| Formula | Symmetry | Functional | Result |
|---|---|---|---|
| WCo2Be | Fm-3m | DFT (r2SCAN) | theoretical bandgap energy 0.00 eV |
| Cu2GaAlSe2S2 | C2 | hybrid DFT (HSE06) | theoretical minimum direct energy gap 2.22 eV; theoretical band gap with SOC 2.20 eV |